Crystal; Case; Method; Remark; Result
wurtzite CdSe (P63mc) with In on 6.25% of the Cd sites (1.1×10²¹ cm⁻³); periodic array of neutral dopants, at the undoped r2SCAN+rVV10 lattice, no spin-orbit coupling; r2SCAN meta-GGA; the same calculation in HSE06 missed its lab check; calculated doped-minus-undoped band gap difference using the host-like band edges -0.166 eV
wurtzite CdS (P6₃mc) in which Al replaces 6.25% of the Cd atoms, a dopant density of 1.2×10²¹ cm⁻³; periodic array of neutral dopants, at the undoped r2SCAN+rVV10 lattice, no spin-orbit coupling; LAK on r²SCAN geometries; the same calculation in HSE06 missed its lab check; calculated doped-minus-undoped band gap difference using the host-like band edges -0.081 eV
Mg-doped GaP (F-43m, 6.25% of Ga sites substituted, 1.5×10²¹ cm⁻³); periodic array of neutral dopants, at the undoped r2SCAN lattice, no spin-orbit coupling; LAK on r²SCAN geometries; the same calculation in HSE06 missed its lab check; calculated doped-minus-undoped band gap difference using the host-like band edges 0.013 eV
C-doped GaSb (F-43m, 6.25% of Sb sites substituted, 1.1×10²¹ cm⁻³); periodic array of neutral dopants, at the undoped r2SCAN+rVV10 lattice, no spin-orbit coupling; LAK on r²SCAN geometries; the same calculation in HSE06 missed its lab check; calculated doped-minus-undoped band gap difference using the host-like band edges -0.487 eV
InSb (F-43m) at a substitutional Be doping level of 9.0×10²⁰ cm⁻³ (In-site dopant fraction x = 6.25%); periodic array of neutral dopants, at the undoped r2SCAN+rVV10 lattice, no spin-orbit coupling; TASK on r²SCAN geometries; the same calculation in HSE06 missed its lab check; calculated doped-minus-undoped band gap difference using the host-like band edges 0.064 eV
4H-SiC (P63mc) doped with sulfur to 3.0×10²¹ cm⁻³ (6.25% of the silicon sites); periodic array of neutral dopants, site beside 4 C (quasi-cubic), at the undoped r2SCAN lattice, site symmetry m, no spin-orbit coupling; r2SCAN meta-GGA; "not checked against measurements; other states lie between the host-like edges"; calculated doped-minus-undoped band gap difference using the host-like band edges -0.063 eV
2H-MoS2 (P63/mmc) containing 2.3×10²¹ cm⁻³ substitutional Se_S defects (6.25% of S sites); bulk layered crystal, periodic array of neutral dopants, at the undoped r2SCAN+rVV10 lattice, no spin-orbit coupling; LAK on r²SCAN+rVV10 geometries; the same calculation in HSE06 missed its lab check; calculated doped-minus-undoped band gap difference using the host-like band edges -0.022 eV
2H-MoSe2 (P63/mmc) containing 2.0×10²¹ cm⁻³ substitutional Sb_Se defects (6.25% of Se sites); bulk layered crystal, periodic array of neutral dopants, at the undoped r2SCAN+rVV10 lattice, no spin-orbit coupling; HSE06 on r²SCAN+rVV10 geometries; this method missed its lab check; calculated doped-minus-undoped band gap difference using the host-like band edges -0.152 eV
β-phase Ga2O3 (C2/m) at a doping level of 1.6×10²¹ cm⁻³ (Se substituting for 4.17% of the Ga atoms); periodic array of neutral dopants, site beside 4 O, at the undoped r2SCAN lattice, site symmetry m, no spin-orbit coupling; HSE06 on r²SCAN geometries; "not checked against measurements; another form is close in energy, and other methods may prefer it; other states lie between the host-like edges"; "calculated doped-minus-undoped band gap difference using the host-like band edges 0.259 eV; calculated gap between occupied and unoccupied bands of the doped supercell at the sampled k-points 2.195 eV"
Si-substituted cubic BN (F-43m) ([Si] = 5.3×10²¹ cm⁻³, 6.25% of B sites); periodic array of neutral dopants, at the undoped r2SCAN lattice, no spin-orbit coupling; HSE06 on r²SCAN geometries; this method missed its lab check; calculated doped-minus-undoped band gap difference using the host-like band edges -0.465 eV
GaSb (F-43m) at a substitutional P doping level of 5.5×10²⁰ cm⁻³ (Sb-site dopant fraction x = 3.12%); periodic array of neutral dopants, at the undoped r2SCAN+rVV10 lattice, no spin-orbit coupling; LAK on r²SCAN geometries; "the same calculation in HSE06 missed its lab check; other states lie between the host-like edges"; calculated doped-minus-undoped band gap difference using the host-like band edges -0.051 eV
Si3Ge (P-4m2) with P on 1.04% of the Si sites (3.8×10²⁰ cm⁻³); ordered alloy, periodic array of neutral dopants, site beside 4 Si, at the undoped r2SCAN lattice, site symmetry -42m, no spin-orbit coupling; LAK on r²SCAN geometries; "the same calculation in HSE06 missed its lab check; another form is close in energy, and other methods may prefer it"; calculated doped-minus-undoped band gap difference using the host-like band edges 0.001 eV
wurtzite CdSe (P6₃mc) in which I replaces 6.25% of the Se atoms, a dopant density of 1.1×10²¹ cm⁻³; periodic array of neutral dopants, at the undoped r2SCAN+rVV10 lattice, no spin-orbit coupling; HSE06 on r²SCAN geometries; this method missed its lab check; calculated doped-minus-undoped band gap difference using the host-like band edges -0.094 eV
InAlP2 (P-4m2) with 3.12% of the P sites occupied by Te (6.8×10²⁰ cm⁻³); ordered alloy, periodic array of neutral dopants, at the undoped r2SCAN lattice, no spin-orbit coupling; LAK on r²SCAN geometries; the same calculation in HSE06 missed its lab check; calculated doped-minus-undoped band gap difference using the host-like band edges -0.029 eV
GaN (P63mc) with As on 1.39% of the N sites (6.1×10²⁰ cm⁻³); periodic array of neutral dopants, at the undoped r2SCAN lattice, no spin-orbit coupling; TASK on r²SCAN geometries; "the same calculation in HSE06 missed its lab check; other states lie between the host-like edges"; calculated doped-minus-undoped band gap difference using the host-like band edges -0.023 eV
MgZnO2 in space group Pmc2₁ doped to 1.3×10²¹ cm⁻³ with Sb on the Mg sublattice (6.25% of sites); ordered alloy, periodic array of neutral dopants, at the undoped r2SCAN lattice, site symmetry m, no spin-orbit coupling; TASK on r²SCAN geometries; "the same calculation in HSE06 missed its lab check; another form is close in energy, and other methods may prefer it"; calculated doped-minus-undoped band gap difference using the host-like band edges 0.204 eV